Simulation summary

1. hexagonal SiGe (space group P6₃/mmc, hexagonal): PBEsol+SOC N(E) within ~0.2 eV of EF 0.362 states/eV per atom, average Fermi velocity 11.16 10⁵ m/s
2. V3ReS4Se4 (space group P-6m2): PBE+D3(BJ) atomic volume 18.0 Å³ per atom